First-principles data

ZrTa6Sn6 (#191) by r²SCAN => elastic tensor component C11 276 GPa, elastic tensor component C12 92.6 GPa, elastic tensor component C13 49.9 GPa, elastic tensor component C33 229 GPa, elastic tensor component C44 76.2 GPa
Ba2PdZn3Ga4 (#115) by r²SCAN => optical reflectivity R at 450 nm 52 %, optical reflectivity R at 550 nm 57 %, optical reflectivity R at 633 nm 62 %, optical reflectivity R at 650 nm 63 %
Cs3La2CeS6 (C2/m) by r2SCAN+rVV10 => 5p-projected electron count per Cs site in the occupied bands 6.0, Cs 5p-band center vs. VBM (occupied states) -9.56 eV, 5d-projected electron count per La site in the occupied bands 1.7, 4f-projected electron count per La site in the occupied bands 0.2, La 4f-band center vs. VBM (occupied states) -2.44 eV, 5d-projected electron count per Ce site in the occupied bands 1.7
CuVO3F (#2) by r²SCAN => density of states effective mass for electrons 7.4 m₀, conduction band effective density of states Nc at 300 K 5e+20 per cm³, energy separation to the next conduction band of the same spin 0.70 eV, effective mass of holes 4.8 m₀, hole DOS mass mdh 15 m₀, effective density of states for holes at T = 300 K 1.4e+21 per cm³